| Compound | Space group | Functional | Result |
|---|---|---|---|
| C6H4N2O7U | P212121, #19 | r²SCAN+rVV10 shifted to the HSE06 gap | direct absorption edge (α = 1 μm⁻¹) 4.35 eV; calculated absorption edge offset above E_g 0.11 eV; direct absorption edge (α = 10 μm⁻¹) 4.97 eV; direct absorption coefficient at 589 nm 0.00 per μm; ideal solar cell efficiency η (thickness L = 0.5 μm, direct absorption) 0.0 % |
| CrSiPO | P4/nmm, #129 | DFT-r2SCAN | ΔE_f -0.73 eV/atom |